First-principles data

CdPb4Se5 [I4/mmm], -1% biaxial strain in the (110) plane by HSE06 => strain normal to the (110) plane 0.211 %
CeCoSb₂ [P4/nmm], ε_biax = +0.8% in the (110) plane by PBEsol => strain normal to the (110) plane -0.395 %
CrCo₂Ge [P4/mmm], ε_biax = +0.8% in the (110) plane by PBEsol => strain normal to the (110) plane -0.967 %
Au3Mg4 [I4/mmm], +3.6% biaxial strain in the (110) plane by r2SCAN => strain normal to the (110) plane -1.880 %